First-principles data

When the reaction O-SiH3* + H2O2 → O-SiH2(OH)* + H2O (oxidant's insertion; following O-H* + SiH3(NiPr2) → O-SiH3* + HNiPr2; the grafted Si is bonded to one O of the surface) on α-cristobalite SiO2(101) with 4.9 single Si-OH groups per nm² (1.63 nm² surface cell) is calculated with rev-vdW-DF2//r2SCAN+rVV10 (remark: not checked against measurements), the energy barrier measured from an intermediate is 1.43 eV, the apparent activation energy (TS relative to the separated reactants) is -0.10 eV and the reverse activation barrier with an intermediate as starting state is 5.15 eV.

When the reaction H2O(g) → OH* + H* (dissociative adsorption) at neighbouring atoms of two dimers in one row (bare Ge and bare Ge) on clean silicon (001) surface with a 2×1 reconstruction (2.36 nm² surface cell) is calculated with HSE06-D3(BJ)//r2SCAN+rVV10 (remark: r2SCAN+rVV10 missed its lab check on barriers; a state with two lone dangling bonds may have a lower, spin-polarized form; the adsorbed state is at another site), the activation barrier relative to the adsorbed state is 1.22 eV.

When the reaction C4H9S* → C4H9* + S* at a full inhibitor layer of butanethiol (bound by BuSH → C4H9S* + ½ H2; 5.6 per nm²) on pristine (100) surface of TiN (1.78 nm² supercell) is calculated with optB88-vdW//r2SCAN+rVV10 (remark: r2SCAN+rVV10 missed its lab check on layers' densities and losses), the ΔE‡ is 2.41 eV.

When the reaction SiH2Cl* → SiH* + HCl(g) (elimination from an adsorbed fragment; the group's Cl leaves with one of its own H atoms) at the two atoms of one dimer (Si-SiH2Cl and Si-H) on otherwise H-terminated Si(001)-(2×1) (2.36 nm² surface cell) is calculated with RPBE//r2SCAN+rVV10 (remark: not checked against measurements), the activation barrier relative to the start of the reaction pathway is 2.75 eV and the E_a,rev (from adsorbed products) is 0.11 eV.

When the etch step (*N)2(*NH)Si(OH) + H2O(g) → (*N)2Si(OH)2···*NH2 (H2O adding across the Si-N back bond (to *NH), with a neighbouring group of the surface as the proton's relay) on β-Si3N4(0001) with NH2 and NH coverages of 6.0 and 6.0 nm⁻² (1.50 nm² surface cell) is calculated with RPBE//r2SCAN+rVV10 (remark: r2SCAN+rVV10 missed its lab check on barriers), the activation barrier relative to the adsorbed reactants is 2.45 eV, the E(TS) − E(separated reactants) is 2.20 eV and the reverse barrier height is 0.47 eV.

We ran ωB97M-V//r2SCAN+rVV10 on the reaction O-H* + ZrCl4 → O-ZrCl3* + HCl (first ligand exchange) on amorphous HfO2 with 6.7 OH per nm² (1.19 nm² cell) (remark: r2SCAN+rVV10 missed its lab check on barriers; one patch of a glass that a learned potential made; the saddle may be that of another motion) and found that its activation barrier relative to the adsorbed state is 1.40 eV, its apparent activation energy (TS relative to the separated reactants) is -1.53 eV, its E_a,rev (from adsorbed products) is -0.03 eV and its energetic span δE, max(E_j − E_i) with state j after state i, desorption included is 1.43 eV.

We ran r2SCAN+rVV10 on the reaction C2H3O2* + H2 → AcOH + H* at a full inhibitor layer of acetic acid (bound by AcOH + OH* → C2H3O2* + H2O; 5.4 per nm²) on OH-terminated amorphous Al2O3 (7.2 OH nm⁻²) (1.11 nm² supercell) (remark: this method missed its lab check on layers' densities and losses; one patch of a glass that a learned potential made; the reference surface relaxed to a lower form; the slab has a lower form) and found that its activation energy from the adsorbed state is 1.35 eV, its apparent barrier (transition state vs. separated reactants) is 1.25 eV, its energy change of reaction from isolated reactants to adsorbed products is 1.20 eV, its overall reaction energy, separated reactants to separated products is 1.91 eV and its desorption energy E_des of the gas-phase product is 0.71 eV.